DFT results

elemental silicon (Si), substitutional Zn dopant, charge -1, spin 1/2, about Cs symmetry, nucleus: Si with 4 Si at 2.36 Å, 5.94 Å from the atom with the most spin, mean of 2 alike / PBEsol on HSE06 geometries / net spin on the atom (in its Voronoi cell): 0.028 electrons
4H-SiC (P63mc), Cl on C's site next to interstitial O, 4H polytype, charge 0, spin 1/2, on the quasi-cubic site of C, about Cs symmetry, nucleus: Si with 4 C at 1.87 to 1.89 Å, 4.83 Å from the atom with the most spin, mean of 2 alike / HSE06 / net spin on the atom (in its Voronoi cell): 0.009 electrons / net s spin on the atom (in its PAW sphere): 0.003 electrons / net p spin on the atom (in its PAW sphere): 0.004 electrons